{"formula": "a-InGaZnO4 obtained at a quenching rate of 270 K ps⁻¹", "case": "O atom (bonded to 2 In and 1 Ga; 3.18 Å from the defect) at an O vacancy holding two H (charge 0; as two H on metals; the missing O was bonded to 3 Zn; nearest metals Zn at 1.6 Å, Zn at 2.1 Å, Zn at 2.3 Å, Zn at 3.1 Å and In at 3.7 Å)", "xc": "r²SCAN", "remark": "not checked against measurements; a learned potential made the glass; with the core hole its sign may differ", "initial-state O 1s binding-energy shift (relative to its element's mean in the defect-free film) [eV]": -0.12, "initial-state O 1s binding-energy shift (relative to the same atom without the defect) [eV]": 0.01}